* W in Im-3m, #229, ordered alloy formed by replacing 1 out of every 16 W atoms with Ge, neutral W15Ge cell of symmetry Pm-3m: r²SCAN (remark: good to about 1 Å³) ΔV per Ge atom vs. the undoped host -1.8 Å3